Computed values

Ag3 Ga1 Mg1 Zn1 (100) (P2_1/m), 14.8 Å film / HSE06 / work function: 4.07 eV
Ga2 Ni1 Sc1 (010) (Cmcm), 14.2 Å film / PBEsol / density of states within about 0.2 eV of the Fermi level: 0.585 states/eV per atom
Cd3 Se3 Te1 Zn1 (010) (Cm), 10.7 Å film / HISS / theoretical smallest direct gap: 2.597 eV
Cd2 Nb1 O7 Ta1 (Cm) / r²SCAN / theoretical band gap: 3.79 eV
Ir3 Ni2 Pt2 Ru1 Si8 (Cm) / PET-OMat-S (machine-learned potential) / formation energy: -0.53 eV per atom
Zr2Nb3Fe (R-3m), Co substituting for Fe, 1 in 4 / vdW-DF-C09 / density of states within about 0.4 eV of the Fermi level: 0.967 states/eV per atom
FePdSb4 (P21/c) / PET-OMat-S (machine-learned potential) / volume: 22.2 Å³ per atom
C4 Nb2 Ta1 Ti1 (P4/mmm), neutral C-site vacancy (next to 4 Nb and 2 Ta), 32-atom cell, from the pure elements / r2SCAN+SOC (remark: doubtful: it includes the strain energy of another functional's geometry) / formation energy: 0.36 eV
tetragonal SrHfO3, Na-on-Hf substitution, 12.5% Na / r²SCAN / net spin moment of the cell: 2.999 μB / largest spin moment on one atom: 0.356 μB
Ca5 La1 N4 (100) (C2/m), 15.2 Å film / HSE06 / density of states within about 0.2 eV of the Fermi level: 0.232 states/eV per atom
Co3 Mn4 Ni1 (110) (P4/mmm), 10.0 Å film / r2SCAN+rVV10 / magnetic moment: 2.43 μB per atom
Mo2 Te8 V1 W1 (Pmm2), neutral vanadium-on-Te antisite (site 2 of 4), 24-atom cell / r2SCAN+rVV10 / density of states within about 0.4 eV of the Fermi level: 0.320 states/eV per atom / spin polarisation near the Fermi level: -11.16 % / net spin moment of the cell: 2.542 μB / largest spin moment on one atom: 1.734 μB
MnIr3Al2 (P-3m1) / PBEsol / density of states within about 0.4 eV of the Fermi level: 0.355 states/eV per atom / spin polarisation near the Fermi level: 75.48 % / largest spin moment on one atom: 3.417 μB
Ba1 Br1 H1 Se1 (Cmc2_1) / PBEsol (remark: doubtful) / electron effective mass: 0.73 electron masses
Hf1 Li2 Na2 O4 (C2/m), neutral Na-site vacancy, 27-atom cell / vdW-DF-cx / net spin moment of the cell: 1 μB / largest spin moment on one atom: 0.270 μB
H4CdCN2OCl2 (P-1), Se-on-Cl substitution (2-fold site), 1 in 8 / DD-RSH-CAM (remark: doubtful) / theoretical widest gap near the Fermi level: 3.359 eV
Ba1 Ca1 O6 Sn2 (Pmn2_1), neutral O-site vacancy (site 2 of 4), 40-atom cell / HISS / theoretical gap between filled and empty levels: 2.002 eV
InGa3Sb4 (Pm), Ge substituting for Ga (site 2 of 3), 1 in 12 / LDA (remark: doubtful: it includes the strain energy of another functional's geometry) / substitution energy: 0.95 eV
Al1 Au2 Ga1 S4 (I222) / rev-vdW-DF2 / hole mass (harmonic mean over directions): 0.273 m_e / shear modulus (Hill average): 16.82 GPa / Young's modulus (Hill average): 42.42 GPa / highest zone-centre vibration of the computed cell: 448.6 cm⁻¹ / energy of mixing from AuAlS2 and AuGaS2 in the Ibam structure: 2.147 meV/atom / Poisson's ratio (Hill average): 0.261
SnGe11 (Pm), neutral Ge vacancy (site 2 of 11), 24-atom cell / PBEsol (remark: doubtful: a label or description may not fit the structure that was computed) / density of states within about 0.4 eV of the Fermi level: 0.221 states/eV per atom
Cu2 Nb1 Zn3 (110) (P4/mmm), 8.0 Å film / GAM (remark: doubtful: it includes the strain energy of another functional's geometry) / surface energy: 1.65 J/m²
In3Ga2Sb5 (I-4m2), (100) surface, 9.0 Å film / LDA (remark: doubtful: it includes the strain energy of another functional's geometry) / surface energy: 0.54 J/m²
Ca1 O3 Se1 (P2_1/c), H-on-O substitution (site 2 of 3), 1 in 24 / r²SCAN / net spin moment of the cell: 1 μB / largest spin moment on one atom: 0.239 μB
Br2 Ca1 Hg1 (11-20) (R-3m), 6.2 Å film / HSE06 / theoretical band gap: 3.64 eV